Computed values

* Ag$_2$Pt$_6$MgNaB$_2$ (0001) (space group P6/mmm, hexagonal): r2SCAN vacuum work function 3.70 eV
* La$_3$GeTe$_2$ (103) (space group Fddd, orthorhombic): r²SCAN+rVV10 vacuum work function 3.04 eV
* Ni$_2$Zr$_3$Si$_3$ (101) (space group Pnma, orthorhombic), nonmagnetic calculation: r2SCAN vacuum work function 3.39 eV
* Ta$_3$AlN$_4$ (10$\bar{1}$0) (space group P6$_3$/mmc, hexagonal): r2SCAN vacuum work function 4.26 eV